Simulation summary

Calculations on a surface Ti atom (bonded to 5 N, and to Cl of the adsorbate; 0.1 Å below the adsorbate-free surface's top heavy atom; one of 5 alike) beside intact adsorbed Si2Cl6 on pristine TiN (100) facet (adsorbed at an areal density of 0.86/nm²) with r2SCAN+rVV10 (remark: partly dissociated, with a bond stretched by over 18%) yield a shortest bond length Ti-N of 2.06 Å, a longest bond length Ti-N of 2.13 Å and a bond length Ti-Cl (to the adsorbate) of 2.62 Å.
With r2SCAN+rVV10, we obtain for a Ti atom (bonded to 4 N) of gaseous tetrakis(ethylmethylamido)titanium (Ti(NEtMe)4) (free gas-phase molecule) a shortest bond length Ti-N of 1.91 Å and a longest bond length Ti-N of 1.92 Å.
Calculations on a Ti atom (bonded to 4 N, and to Al of the surface) of intact adsorbed Ti(NMe2)4 on pristine RuAl (110) facet (adsorbed at an areal density of 1.00/nm²) with r2SCAN+rVV10 yield a shortest bond length Ti-N of 1.95 Å, a longest bond length Ti-N of 2.06 Å, a bond length Ti-Al (to the surface) of 3.01 Å and a height above the adsorbate-free surface's top heavy atom of 2.7 Å.
Calculations on a Ti atom (bonded to 4 N, and to 2 Ni of the surface) of intact adsorbed Ti(NMe2)4 on pristine NiAl (110) facet (adsorbed at an areal density of 1.08/nm²) with r2SCAN+rVV10 yield a shortest bond length Ti-N of 1.90 Å, a longest bond length Ti-N of 2.21 Å, a shortest bond length Ti-Ni (to the surface) of 3.12 Å, a longest bond length Ti-Ni (to the surface) of 3.13 Å and a height above the adsorbate-free surface's top heavy atom of 2.7 Å.
Calculations on a Ti atom (bonded to 4 N, and to O of the surface) of intact adsorbed Ti(NMe2)4 on O(2×2)/Ru(0001) surface with hcp-site O at 1/4 ML coverage (adsorbed at an areal density of 0.99/nm²) with r2SCAN+rVV10 yield a shortest bond length Ti-N of 1.90 Å, a longest bond length Ti-N of 2.15 Å, a bond length Ti-O (to the surface) of 1.97 Å and a height above the adsorbate-free surface's top heavy atom of 1.8 Å.